First-principles data

In the lab, AlBeHO5Si (P21/c) shows a bulk modulus of 159 GPa (euclase, single crystal, isothermal, pressure derivative assumed 4, static compression). When euclase (AlBeHO5Si) is calculated with PBE0, the bulk modulus K is 157 GPa.